Simulation summary

amorphous indium zinc oxide with an atomic In:Zn ratio of 1:3, Zn atom (bonded to 4 O at 1.92 to 2.05 Å), pristine structure from quench run 6
functional: r2SCAN with semicore states
remark: such values missed their lab check; a learned potential made the glass
zinc-67 quadrupolar coupling C_Q: -18.3 MHz

amorphous gallium zinc oxide with an atomic Ga:Zn ratio of 2:1, Zn atom (bonded to 4 O; 2.38 Å from the defect) at an O vacancy (charge 0; the missing O was bonded to 2 Ga and 1 Zn; nearest metals Ga at 1.4 Å, Ga at 1.6 Å, Zn at 2.4 Å, Ga at 3.1 Å and Ga at 3.3 Å)
functional: LAK on r2SCAN geometries
remark: such values missed their lab check; a learned potential made the glass
zinc-67 quadrupolar coupling C_Q: -26.4 MHz

amorphous gallium zinc oxide with an atomic Ga:Zn ratio of 1:2, Zn atom (bonded to 5 O; to 4 O without the defect; 3.55 Å from the defect) at an O vacancy (charge +2; the missing O was bonded to 2 Ga and 2 Zn; nearest metals Zn at 2.1 Å, Ga at 2.2 Å, Ga at 2.5 Å, Zn at 2.6 Å and Zn at 3.1 Å)
functional: HSE06 on r2SCAN geometries
remark: such values missed their lab check; a learned potential made the glass; includes a lasting rearrangement of the glass
zinc-67 quadrupolar coupling C_Q: 24.5 MHz

amorphous In-Ga-Zn oxide (In:Ga:Zn = 3:1:2), Zn atom (bonded to 4 O; 3.83 Å from the defect) at interstitial H (charge +1; as a hydroxyl; nearest metals In at 2.5 Å, Ga at 2.5 Å, In at 2.6 Å, In at 2.7 Å and Zn at 2.8 Å)
functional: r2SCAN
remark: such values missed their lab check; a learned potential made the glass; the sign means little, as η is near 1
zinc-67 quadrupolar coupling C_Q: -18.3 MHz
EFG asymmetry parameter η: 1

non-crystalline In–Ga–Zn oxide with [In]:[Ga]:[Zn] = 3:2:1, Zn atom (bonded to 5 O; 3.68 Å from the defect) at an O vacancy (charge +2; the missing O was bonded to 2 In, 1 Ga and 1 Zn; nearest metals In at 2.4 Å, In at 2.5 Å, Ga at 2.6 Å, Zn at 2.9 Å and Zn at 3.0 Å)
functional: r2SCAN
remark: such values missed their lab check; a learned potential made the glass
zinc-67 quadrupolar coupling C_Q: 8.2 MHz
EFG asymmetry parameter η: 0.88

amorphous indium zinc oxide with an atomic In:Zn ratio of 1:5, Zn atom (bonded to 4 O; 3.96 Å from the defect) at an O vacancy (charge +2; the missing O was bonded to 1 In and 2 Zn; nearest metals In at 2.1 Å, Zn at 2.3 Å, Zn at 2.4 Å, Zn at 3.1 Å and Zn at 3.1 Å)
functional: LAK on r2SCAN geometries
remark: such values missed their lab check; a learned potential made the glass
zinc-67 quadrupolar coupling C_Q: 16.6 MHz

amorphous gallium zinc oxide with an atomic Ga:Zn ratio of 1:5, Zn atom (bonded to 4 O; 3.75 Å from the defect) at an O vacancy (charge 0; the missing O was bonded to 4 Zn; nearest metals Zn at 1.3 Å, Zn at 1.7 Å, Zn at 1.8 Å, Zn at 2.9 Å and Zn at 3.5 Å)
functional: HSE06 on r2SCAN geometries
remark: such values missed their lab check; a learned potential made the glass; the sign means little, as η is near 1
zinc-67 quadrupolar coupling C_Q: 20.6 MHz

non-crystalline In–Ga–Zn oxide with [In]:[Ga]:[Zn] = 1:1:4, Zn atom (bonded to 4 O at 1.92 to 2.05 Å) (the lower in coupling of 2 such), pristine structure from quench run 5
functional: LAK on r2SCAN geometries
remark: such values missed their lab check; a learned potential made the glass
zinc-67 quadrupolar coupling C_Q: -16.8 MHz

non-crystalline In–Ga–Zn oxide with [In]:[Ga]:[Zn] = 2:1:3, Zn atom (bonded to 4 O at 1.94 to 2.04 Å), pristine structure from quench run 4
functional: LAK on r2SCAN geometries
remark: such values missed their lab check; a learned potential made the glass
zinc-67 quadrupolar coupling C_Q: -21.4 MHz

a-InGaZnO$_4$ at a low density of 5.53 g/cm³, Zn atom (bonded to 4 O; to 5 O without the defect; 3.27 Å from the defect) at an O vacancy with one H 2.6 Å away (charge -1; as H on metal; the missing O was bonded to 2 In and 1 Zn; the metals nearest to the vacant site are In at 1.5 Å, In at 1.9 Å, Zn at 3.3 Å, Zn at 3.4 Å and Zn at 3.5 Å)
functional: r2SCAN
remark: such values missed their lab check; a learned potential made the glass; the structure isn't a minimum in HSE06; metals trap two of the electrons, and in HSE06 such forms are almost never as stable as charge +1; the sign means little, as η is near 1
zinc-67 quadrupolar coupling C_Q: -30.1 MHz
EFG asymmetry parameter η: 0.96

amorphous indium zinc oxide with an atomic In:Zn ratio of 1:2, Zn atom (bonded to 4 O; 3.18 Å from the defect) at interstitial H (charge -1; as H on metal; nearest metals Zn at 1.6 Å, In at 1.8 Å, Zn at 2.4 Å, Zn at 2.9 Å and Zn at 3.1 Å)
functional: HSE06 on r2SCAN geometries
remark: such values missed their lab check; a learned potential made the glass; usually not the lowest form at this charge
zinc-67 quadrupolar coupling C_Q: 24.0 MHz

amorphous indium zinc oxide with an atomic In:Zn ratio of 2:1, Zn atom (neighbours O at 1.94, 1.96, 2.06 and 2.10 Å; nearest metal Zn at 2.93 Å; 3.77 Å from the defect) at interstitial H (charge +1; as a hydroxyl; nearest metals Zn at 2.4 Å, In at 2.5 Å, Zn at 2.5 Å, In at 2.9 Å and Zn at 3.1 Å)
functional: LAK on r2SCAN geometries
remark: such values missed their lab check; a learned potential made the glass
zinc-67 quadrupolar coupling C_Q: 34.0 MHz
EFG asymmetry parameter η: 0.51